DFT results

| Formula | Symmetry | Case | Theory | Refractive index at 266 nm, if that lies below the direct gap with spin-orbit coupling | Birefringence at 266 nm, if that lies below the direct gap with spin-orbit coupling |
|---|---|---|---|---|---|
| LuBa₂SbO₆ | Fm-3m | gap: HSE06, wavelength: 266, thickness: 500 | PBE with spin-orbit coupling, by independent particles and with the shift to HSE06's gap, at 266 nm | 2.19 | 0.000 |